Computed values

Q: What does HSE06 give for monoclinic Zn2HfO4 in C2/m, #12?
A: The computed smallest valence-to-conduction band separation at the same k-point is 4.56 eV, the computed fundamental gap including spin–orbit effects is 4.55 eV and the computed lowest direct energy gap with spin–orbit effects is 4.55 eV.

Q: What does HSE06 give for tetragonal ScSnO2F in P4mm, #99?
A: The computed smallest valence-to-conduction band separation at the same k-point is 3.61 eV, the computed fundamental gap including spin–orbit effects is 2.98 eV and the computed lowest direct energy gap with spin–orbit effects is 3.59 eV.

Task: estimate the r2SCAN+rVV10 result for monoclinic CsSmTiS4 in P21/m, #11 (remark: 4f levels left out).
Answer: computed smallest valence-to-conduction band separation at the same k-point 2.48 eV

Task: estimate the HSE06 result for AgPtTeO6 in C2/c.
Answer: computed smallest valence-to-conduction band separation at the same k-point 1.36 eV and computed fundamental gap including spin–orbit effects 1.27 eV